Simulation summary

Cs2SrMgBi2 (P-4m2) by HSE => me* 0.13 m_e
LiInS2 (I4_1/amd, #141) by MS2 => me* 0.50 m_e